Calculated properties

r2SCAN molecular dynamics gives the recoil ejection of SiF2 from the surface of Si0.5Ge0.5(100)-2×1:H (one per dimer atom) after H→F exchange at 4.9 per nm² (5.502 eV of recoil energy imparted along the outward normal to the entire SiF2 moiety, attached via 2 Si–Si bonds with its Si lying 3.01 Å beneath the topmost atom, 1.22 nm² simulation cell, 0 K, single run) a gain in potential energy (at 488.8 fs) of 4.32 eV, a gain in potential energy (at 572.8 fs) of 4.18 eV and a gain in potential energy (at 652.3 fs) of 4.44 eV.
harmonic transition-state theory on optB88-vdW//rev-vdW-DF2 predicts that the reaction HfF* + H* → Hf* + HF* on Si-terminated HfSi(210) (axes b < c < a) (remark: the same calculation in rev-vdW-DF2 missed its lab check on barriers; a lower minimum lies just before the saddle) has a log10 of the forward rate constant in s⁻¹ (200 °C, per site at unit coverages) of -15.9, a log10 of the forward rate constant in s⁻¹ (300 °C, per site at unit coverages) of -10.9 and a log10 of the forward rate constant in s⁻¹ (400 °C, per site at unit coverages) of -7.3.
r2SCAN+rVV10 predicts that an O vacancy decorated with 2 F atoms in the interfacial region of amorphous Al2O3 on monolayer WSe2 (1.7 Å into the a-Al2O3 from interface 1) (remark: one site in one model; not checked against measurements) has a binding energy (positive if bound) relative to 2 separate atoms of interstitial F 4.1 Å into the amorphous Al2O3 (Fermi level at the VBM of monolayer WSe2) of 5.58 eV, a binding energy (positive if bound) relative to 2 separate atoms of interstitial F 4.1 Å into the amorphous Al2O3 (Fermi level at mid-gap of monolayer WSe2) of 4.17 eV and a binding energy (positive if bound) relative to 2 separate atoms of interstitial F 4.1 Å into the amorphous Al2O3 (Fermi level at the CBM of monolayer WSe2) of 2.76 eV.
B3LYP-D4/C-PCM gives the cleavage of the Hf-O bond in Hf(OSiH3)2(OH)-OSiH3 (a model cluster for Hf silicate) by aqueous HF (plus 3 explicit H2O, etchant conc. 1 M, route beginning with attachment of the incoming group to the metal) (remark: this method missed its lab check; the metal has fewer neighbors than in many solids, so may react far more easily than its film; the metal may hold too few waters; ωB97M-V's barriers on metals are below measured ones; forms with a further bridge, which can be much lower, were left out) a Gibbs energy rise at 25 °C (between the two points that set ωB97M-V's barrier) of 69.1 kJ/mol.
binary-encounter-Bethe (BEB) theory on Hartree-Fock orbitals with an ωB97M-V threshold predicts that gaseous TiCl4(py) (name: tetrachloro(pyridine)titanium) (remark: not checked against measurements) has a peak total electron-impact ionization cross section of 26.1 Å² and an electron energy at the peak of the ionization cross section of 76 eV.
r2SCAN with semicore states predicts that an O atom (bonded to 4 Zn at 1.94 to 2.02 Å) (the lower in coupling of 2 such) in amorphous In-Zn mixed oxide with a molar In-to-Zn ratio of 1:5 (defect-free, melt-quenched sample 4) (remark: such values missed their lab check; a learned potential made the glass) has a quadrupole coupling C_Q of ¹⁷O of -1.51 MHz.
r2SCAN+rVV10 gives monoclinic (P21/c) HfO2 with Y on 6.25% of the cation sites and Mo on 3.12% of the cation sites (stress-free, one quasi-random Hf29Y2MoO64 cell) (remark: not checked against measurements) a Hill bulk modulus of 177 GPa and a Hill shear modulus of 98 GPa.
HSE06 on r2SCAN+rVV10 geometries predicts that polar orthorhombic (Pca21) ZrO2 with Y on 12.5% of the cation sites and compensating vacancies on 3.12% of the O sites (film orientation (111), biaxial strain 0%, one Zr28Y4O62 SQS, switching path: uniform, via tetragonal) (remark: not checked against measurements; a more distorted form of the stress-free polar phase is lower; the reversed state isn't stable) has a barrier to reach the tetragonal phase of 6.9 meV per formula unit.
PBEsol on HSE06 geometries gives the Cu(Zn)–Li(Zn) pair in wurtzite zinc(II) oxide (space group P63mc, no. 186) (charge 0, spin 1, about Cs symmetry, nucleus: Li with 4 O at 1.93 to 2.17 Å, part of the defect, 3.19 Å from the atom with the most spin) an isotropic ⁷Li hyperfine coupling a of -0.16 MHz, an axial ⁷Li hyperfine coupling b (A∥ = a + 2b) of 0.71 MHz, a quadrupole coupling eQVzz/h of ⁷Li of -0.12 MHz and a net spin on the atom (in its Voronoi cell) of 0.004 electrons.
r2SCAN gives bulk InP (F-43m) in which Sn substitutes for 6.25% of the P (N_Sn = 1.2×10²¹ cm⁻³) (without spin-orbit coupling, r2SCAN+rVV10 cell size and shape kept as before doping, periodically spaced neutral dopants) (remark: not checked against measurements; its carriers are neither clearly free nor bound; the valence band edge is ill-defined) a mean energy of the Sn p level in the valence band (above the valence band edge) of -0.16 eV, a bottom of the Sn p level in the valence band (above the valence band edge) of -0.35 eV, a top of the Sn p level in the valence band (above the valence band edge) of 0.06 eV, a filling of the Sn p level in the valence band of 100 % and a share on Sn of the Sn p level in the valence band of 28 %.
r2SCAN gives interstitial Br in anatase TiO2 (space group I41/amd) (in the lowest form on its migration path) (remark: not checked against measurements) a lowest principal value of the elastic dipole (positive if it expands the crystal) (charge +1, Fermi level at the valence band top) of 13.9 eV, a middle principal value of the elastic dipole (positive if it expands the crystal) (charge +1, Fermi level at the valence band top) of 17.0 eV and a highest principal value of the elastic dipole (positive if it expands the crystal) (charge +1, Fermi level at the valence band top) of 17.6 eV.
r2SCAN+rVV10 gives one He atom in amorphous Ta3N5 (at one cell's bottleneck, in a ring of 5 Ta and 5 N atoms, centred 1.91 Å from the nearest atom of the undisturbed glass, closest contact He to Ta 2.10 Å) (remark: not checked against measurements; a learned potential made the glass; bonds of the glass change) a barrier to permeation (highest point of the easiest path through the glass, relative to the free gas) of 1.59 eV, a barrier to diffusion (highest point of the easiest path through the glass, relative to the lowest site) of 1.60 eV and a zero-point correction to the barrier to permeation of 0.07 eV.
r2SCAN+rVV10 predicts that layered hexagonal (held flat) AlN with Li on 4.17% of the cation sites and Ta on 4.17% of the cation sites (stress-free, one quasi-random Al44Li2Ta2N48 cell) has a mean Bader charge of Al of 2.53 e, a mean Bader charge of Li of 0.87 e, a mean Bader charge of Ta of 2.58 e and a mean Bader charge of N of -2.46 e.
ωB97X-D3(BJ) predicts that the transition state for the gas-phase protolysis reaction WO2ClI + HI → WO2I2 + HCl (via the spin-singlet route) has a H-Cl distance (forming bond) of 1.70 Å and a H-Cl Mayer bond order (forming bond) of 0.30.
ωB97M-V/SMD//B3LYP-D4 gives the second transition state in the aqueous cleavage of the Si-C bond of SiF3-CH=CH2 (a cluster model of a low-k film, as made or after a plasma) by F⁻ (3 further explicit waters, etchant at 1 mol/L, associative path; at this point: Si-O forms) a Si-C Wiberg bond order (bond to the leaving group) of 0.73, an intrinsic atomic orbital charge on the central Si of 1.92 e, an intrinsic atomic orbital charge on the leaving C of -0.61 e and a Si-O Wiberg bond order (forming bond) of 0.09.
PBEsol gives Sn6 cluster adsorbed on clean RuO2(110) (lowest in energy among the heaped or upright isomers) (remark: the slab's magnetism may be an artefact) a shortest Sn-Sn distance within the cluster of 2.89 Å, a shortest distance to a surface O atom of 2.06 Å, a net Bader charge on the cluster of 3.59 e, a net Hirshfeld spin moment on the cluster of 0.0 μB and an adhesion energy against the free cluster frozen in this shape (positive if bound) of 10.91 eV.